crystal; symmetry; method; result
NiPt6Ga; P4/mmm; r²SCAN; "first-neighbor distance r(Ni–Pt) 2.73 Å; shortest Pt–Pt bond length 2.73 Å; first-neighbor distance r(Pt–Ga) 2.75 Å"
C₁₇H₁₁BCl₂F₂N₂O₂; P-1, No. 2; r2SCAN+rVV10; average net Bader charge per F atom -0.86 e
W₄SiB; P4/mcc, No. 124; r²SCAN; "average net Bader charge per W atom 0.43 e; average net Bader charge per Si atom -0.66 e; average net Bader charge per B atom -1.06 e"
Ti₄C₃N; R-3m, No. 166; r²SCAN; "G-modulus 211 GPa; E-modulus 502 GPa; Poisson's ratio (μ) 0.19; density ρ 5.03 g/cc; incompressibility K 271 GPa; universal anisotropy 0.00"
Ti₅As₂S; Pbam, No. 55; r²SCAN; formation energy -1.08 eV/atom
Ta₂NbW intermetallic; P4/mmm, No. 123; r²SCAN; "Fermi-level DOS including spin-orbit effects 1.08 per eV per atom; atomization energy per atom with SOC 7.29 eV/atom"
BaPt₂CuGa₄ intermetallic; R-3m, No. 166; r²SCAN; "average Bader volume of Ba 28.7 Å3; average Bader volume of Pt 24.3 Å3; average Bader volume of Cu 11.9 Å3; average Bader volume of Ga 16.2 Å3"
cesium zinc indium chloride (CsZnInCl₄); P2₁/m, No. 11; r2SCAN+rVV10; splitting of the top two valence bands 0.00 eV
Ni8GaAs2; C2/m; r²SCAN; "As 4s orbital occupancy per atom 1.6; As 4s-band center vs. EF (occupied states) -12.64 eV; As 4p orbital occupancy per atom 3.8; As 4p-band center vs. EF (occupied states) -5.39 eV"
Ba₂(NO₃)(OH)₃; P-62m, No. 189; r²SCAN; "in-plane (ab) electron effective mass 8.1 m_e; conduction-band effective mass along c 3.5 m_e"
technetium tribromide (TcBr₃); Pmmn, No. 59; r2SCAN+rVV10; "c-axis hole effective mass 16 m_e; hole mass along the b-axis 26 m_e; hole mass along the a-axis 28 m_e"
Mg₂Ag₂Bi intermetallic; P4/mbm, No. 127; r²SCAN; "interband imaginary permittivity ε″ at 3 eV 7.9; interband imaginary permittivity ε″ at 5 eV 2.8"
AgCu5Cl12; P-1; HSE; calculated Eg 1.35 eV
Ir₃Pt intermetallic; P4/mmm, No. 123; r²SCAN; "colour parameter L* 90; CIE 1976 a* coordinate 0.00; b* value 1; C* (CIELAB color) 1"
HfZr4Fe5; P4/mmm; r²SCAN; formation energy -0.05 eV/atom
NaLi₂I₂Br; Cmc2₁, No. 36; r2SCAN+rVV10; "average net Bader charge per Na atom 0.87 e; average net Bader charge per Li atom 0.89 e; average net Bader charge per I atom -0.88 e; average net Bader charge per Br atom -0.90 e"